Calculated properties

| Formula | Symmetry | Method | Remark | Result |
|---|---|---|---|---|
| NbTiN2 | P63/mmc | DFT-r2SCAN | the magnetic order is undecided | largest atomic moment 0.11 μB; magnetisation 0.05 T; size of the spin polarisation at Fermi level 2 %; lead of parallel spins over the best other order 0.8 meV per magnetic atom |
| CrB | Pnma | DFT-r2SCAN | - | largest atomic moment 1.10 μB; magnetisation 0.00 T; size of the spin polarisation at Fermi level 0.00 %; lead of parallel spins over the best other order -21 meV per magnetic atom |
| NiTi2S4 | C2/m | DFT-r2SCAN | - | largest atomic moment 0.85 μB; magnetisation 0.02 T; size of the spin polarisation at Fermi level 55 % |
| V8Y7O24 | P1 | DFT-r2SCAN | - | largest atomic moment 1.41 μB; magnetisation 0.00 T; lead of parallel spins over the best other order -4 meV per magnetic atom |